Simulation summary

strontium aluminum silicide (Sr₂Al₇Si) [P4̄m2]; r2SCAN; Fermi-level density of states: 0.24 per eV per atom
intermetallic WCr₂Rh₉ [R3m]; r2SCAN; (ρλ)_max (worst transport axis): 14.7 ×10⁻¹⁶ Ω m²; charge-current spin polarization P_j: -9 %
AgNbF6 [P42/mcm]; HSE06; calculated minimum direct energy gap: 4.73 eV; calculated band gap including spin-orbit coupling: 4.59 eV; calculated minimum direct band gap with spin-orbit coupling: 4.59 eV
C₂₂H₂₄CuN₁₄O₆ [P1̄]; r2SCAN+rVV10; effective mass of holes in the [101] direction: 13 m_e
barium titanium selenide (Ba₂TiSe₅) [P2₁/c]; HSE06; calculated minimum direct energy gap: 2.32 eV; calculated band gap including spin-orbit coupling: 2.29 eV
Y₂SeF₄ [R3̄m]; r2SCAN; ⟨V_Bader⟩(Y): 12.5 Å3; ⟨V_Bader⟩(Se): 30.4 Å3; ⟨V_Bader⟩(F): 11.2 Å3
CoRuGaGe [F-43m]; r2SCAN; bare Drude plasma energy: 4.79 eV; lowest bulk plasmon energy: 20.36 eV; α_s (opaque sample): 44 %; visible light transmittance of a 10 nm film: 25 %; mean imaginary dielectric constant ε₂ due to interband transitions at wavelengths of 800 to 2500 nm: 27
YbCaH₂Cl₂ [P4mm]; r2SCAN; magnitude of e²qQ/h at the H site: 0.0037 MHz; highest H NQR frequency: 0.0029 MHz